Calculated properties

PBE gives VWN2 [Pmm2] a lowest zone-center optical phonon frequency (negative if imaginary) of 211.1 cm^-1.

r2SCAN predicts that CsCl-type ruthenium monosilicide [Pm-3m] (sheared by +3.6% between the [001] and [110] axes) has a lowest zone-center optical phonon frequency (negative if imaginary) of 192.1 cm^-1.

r2SCAN gives a sheet of WSeTe (+1.2% biaxial strain in its plane) a lowest zone-center optical phonon frequency (negative if imaginary) of 139.4 cm^-1.

Experimentally, Li3As (P63/mmc) has a refractive index of 2.28 (at 589 nm). PBEsol gives lithium arsenide (Li3As) [P63/mmc] a lowest zone-center optical phonon frequency (negative if imaginary) of 83.53 cm^-1, a ⟨ε∞⟩ of 7.598 and a long-wavelength index of refraction (isotropic average) of 2.756.

PBEsol predicts that Li2H [P-3m1] has a lowest zone-center optical phonon frequency (negative if imaginary) of 212.7 cm^-1.

MACE-MPA-0 (machine-learned potential) gives GaLi3 [Fm-3m] (in the Li3Ag lattice) a lowest zone-center optical phonon frequency (negative if imaginary) of 178.8 cm^-1.

LDA gives NaCuS [P4/nmm] (+3% biaxial strain in the (001) plane, other dimensions held) a lowest zone-center optical phonon frequency (negative if imaginary) of 69.79 cm^-1.

PBEsol gives Zn2SeTe [R3m] (+1% uniaxial strain parallel to [0001]) a lowest zone-center optical phonon frequency (negative if imaginary) of 46.25 cm^-1.

PET-OMat-S (machine-learned potential) predicts that HfZr6RuN8 [P2/m] has a lowest zone-center optical phonon frequency (negative if imaginary) of 64.32 cm^-1.

PBE predicts that Al3AsSb2 [Imm2] has a lowest zone-center optical phonon frequency (negative if imaginary) of 65.60 cm^-1.

non-SCC DFTB (tight binding) predicts that SiO2 [P6422] (+3% biaxial strain in the (0001) plane) has a lowest zone-center optical phonon frequency (negative if imaginary) of 44.94 cm^-1.

revPBE+D3 predicts that hexagonal rubidium antimonide (-3% uniaxial strain parallel to [1-100]) has a lowest zone-center optical phonon frequency (negative if imaginary) of 31.64 cm^-1.

PET-OMAD-S (machine-learned potential) predicts that TaNb2P3 [Fdd2] has a lowest zone-center optical phonon frequency (negative if imaginary) of 109.8 cm^-1.

PBE gives AlLaH6 [R-3m] a lowest zone-center optical phonon frequency (negative if imaginary) of -121.6 cm^-1.

PBEsol gives hexagonal gallium(III) phosphide (under biaxial strain of +3% in the (11-20) plane) a lowest zone-center optical phonon frequency (negative if imaginary) of 79.02 cm^-1.

PBEsol gives magnesium metasilicate ilmenite (+2% uniaxial deformation along [0001], cell otherwise fixed) a lowest zone-center optical phonon frequency (negative if imaginary) of 262.6 cm^-1.